tetragonal Pb4CdS4Te (I4/m), -0.5% axial strain in the [100] direction by PBEsol (remark: doubtful) → orientationally averaged effective hole mass (harmonic average) 0.409 m_e
hexagonal MnSe (P6_3mc) by HSE06 (remark: not the ground state) → orientationally averaged effective hole mass (harmonic average) 0.364 m_e, largest atomic spin magnetic moment 4.560 μ_B
RbAgSiBr6 (P312) by PBEsol (remark: doubtful) → orientationally averaged effective hole mass (harmonic average) 3.091 m_e, Hill-averaged Poisson ratio 0.366, longitudinal wave velocity of the polycrystalline aggregate 2.236 km/s, aggregate shear-wave velocity VS 1.028 km/s, elastic Debye temperature θD 106.7 K
triclinic Mg2MnN3 (P-1) by r²SCAN → orientationally averaged effective hole mass (harmonic average) 2.294 m_e, largest atomic spin magnetic moment 1.405 μ_B
rhombohedral COTe (R3m) by r2SCAN+D3(BJ) → orientationally averaged effective hole mass (harmonic average) 1.518 m_e, GH 4.07 GPa, Hill Young's modulus EH 10.06 GPa, stiffness matrix element C11 9.59 GPa, stiffness matrix element C12 3.19 GPa
rhombohedral Sr3Bi2S4Te2 (R-3m) by r2SCAN+D4 → orientationally averaged effective hole mass (harmonic average) 1.002 m_e
rhombohedral Be2Mg3Se2Te3 (R3m), keeping the Be2Cd3Se2Te3 lattice by r²SCAN → orientationally averaged effective hole mass (harmonic average) 0.506 m_e
cubic Ca2ScAsO6 (Fm-3m) by MS-PBEl → orientationally averaged effective hole mass (harmonic average) 1.213 m_e
orthorhombic Li9BiSb2 (Immm), -0.75% biaxial strain parallel to (001) by r²SCAN → orientationally averaged effective hole mass (harmonic average) 0.275 m_e, strain-induced change in total energy 0.576 meV/atom, average in-plane stress (tensile positive) -0.697 GPa
trigonal Ce2ZrO6 (P-3m1) by r2SCAN+rVV10 (remark: doubtful) → orientationally averaged effective hole mass (harmonic average) 2.348 m_e
triclinic C4H16B5NO11 (P1), -0.75% biaxial strain parallel to (001) by r2SCAN+D3(BJ) (remark: doubtful: the cell isn't fully relaxed) → orientationally averaged effective hole mass (harmonic average) 7.751 m_e, strain-induced change in total energy 0.166 meV/atom, average in-plane stress (tensile positive) -0.193 GPa
monoclinic Th2NAsO (Cm) by PBEsol → orientationally averaged effective hole mass (harmonic average) 0.799 m_e, GH 72.92 GPa, Hill Young's modulus EH 185.8 GPa, maximum zone-centre vibrational frequency of the computational cell 530.5 cm^-1, energy difference ΔE with respect to the P3m1 ordered configuration 1.226 meV/atom, Hill-averaged Poisson ratio 0.274